| Formula | System | Functional | Remark | Result |
|---|---|---|---|---|
| polar orthorhombic (Pca21) HfO2 with Sr on 6.25% of the cation sites and Nb on 12.5% of the cation sites | stress-free, one quasi-random Hf26Nb4Sr2O64 cell, single domain, axis 1 the long one and 3 along the polarization as counted from fluorite | r2SCAN | not checked against measurements | d33 piezoelectric coefficient -0.5 pm/V; d31 piezoelectric coefficient -8.4 pm/V; d32 piezoelectric coefficient -2.6 pm/V; d15 piezoelectric coefficient -4.0 pm/V; d24 piezoelectric coefficient 10.0 pm/V; d33,f of a substrate-clamped film along the c axis -3.24 pm/V |
| polar orthorhombic (Pca21) Hf0.5Zr0.5O2 with Gd on 12.5% of the cation sites, Si on 6.25% of the cation sites and compensating vacancies on 3.12% of the O sites | stress-free, one quasi-random Hf13Zr13Gd4Si2O62 cell, single domain, axis 1 the long one and 3 along the polarization as counted from fluorite | r2SCAN | not checked against measurements; a more distorted form of the stress-free polar phase is lower | d33 piezoelectric coefficient -2.8 pm/V; d31 piezoelectric coefficient -5.2 pm/V; d32 piezoelectric coefficient -1.2 pm/V; d15 piezoelectric coefficient -0.9 pm/V; d24 piezoelectric coefficient 7.9 pm/V; d33,f of a substrate-clamped film along the c axis -4.49 pm/V |
| HfO₂:(Ca,W) in the polar Pca2₁ phase, on 3.12% and 3.12% of cation sites respectively | zero external stress, one Hf₃₀CaWO₆₄ SQS supercell, one domain, index 1 for the long axis and 3 for the polar axis, pointing along P relative to fluorite | PBEsol | not checked against measurements | d33 piezoelectric coefficient -1.9 pm/V; d31 piezoelectric coefficient -3.8 pm/V; d32 piezoelectric coefficient -1.7 pm/V; d15 piezoelectric coefficient -2.9 pm/V; d24 piezoelectric coefficient 7.8 pm/V; d33,f of a substrate-clamped film along the c axis -3.64 pm/V |
| ZrO₂:(Si,Ti) in the polar Pca2₁ phase, on 3.12% and 3.12% of cation sites respectively | zero external stress, one Zr₃₀SiTiO₆₄ SQS supercell, one domain, index 1 for the long axis and 3 for the polar axis, pointing along P relative to fluorite | HSE06 | not checked against measurements; the polar phase is strongly distorted; functionals disagree widely | d33 piezoelectric coefficient -2.3 pm/V; d33,f of a substrate-clamped film along the c axis -4.17 pm/V |
| polar orthorhombic (Pca21) HfO2 with Y on 6.25% of the cation sites and H on 3.12% of the anion sites | stress-free, one quasi-random Hf30Y2O62H2 cell, single domain, axis 1 the long one and 3 along the polarization as counted from fluorite | PBEsol | not checked against measurements | d33 piezoelectric coefficient -2.0 pm/V; d31 piezoelectric coefficient -2.3 pm/V; d32 piezoelectric coefficient -1.9 pm/V; d15 piezoelectric coefficient -2.2 pm/V; d24 piezoelectric coefficient 7.2 pm/V; d33,f of a substrate-clamped film along the c axis -3.41 pm/V |
| indium-doped wurtzite ZnO (8.33% of the cation sites) with 4.17% compensating cation vacancies | cell and ions relaxed to zero stress, one Zn₄₂In₄O₄₈ SQS cell, single ferroelectric domain | LDA | the same calculation in r2SCAN+rVV10 missed its lab check | d33 piezoelectric coefficient 25.1 pm/V; d31 piezoelectric coefficient -9.9 pm/V; d15 piezoelectric coefficient -13.0 pm/V; d33,f of a substrate-clamped film along the c axis 12.95 pm/V |
| Mg-doped polar orthorhombic (Pca2_1) Hf₀.₅Zr₀.₅O₂ with Mg on 3.12% of cation sites, compensating vacancies on 1.56% and uncompensated vacancies on 1.56% of the O sites | zero external stress, one Zr₁₆Hf₁₅MgO₆₂ SQS supercell, one domain, index 1 for the long axis and 3 for the polar axis, pointing along P relative to fluorite | PBEsol | not checked against measurements | d33 piezoelectric coefficient -2.0 pm/V; d31 piezoelectric coefficient -1.2 pm/V; d32 piezoelectric coefficient -2.3 pm/V; d15 piezoelectric coefficient -0.2 pm/V; d24 piezoelectric coefficient 13.0 pm/V; d33,f of a substrate-clamped film along the c axis -3.14 pm/V |
| wurtzite-type GaN with strontium substituted on 8.33% and tin on 8.33% of the cation sites | cell and ions relaxed to zero stress, one Ga₄₀Sr₄Sn₄N₄₈ SQS cell, single ferroelectric domain | HSE06 | the same calculation in r2SCAN+rVV10 missed its lab check | d33 piezoelectric coefficient 3.5 pm/V; d31 piezoelectric coefficient -1.8 pm/V; d15 piezoelectric coefficient -4.1 pm/V; d33,f of a substrate-clamped film along the c axis 2.41 pm/V |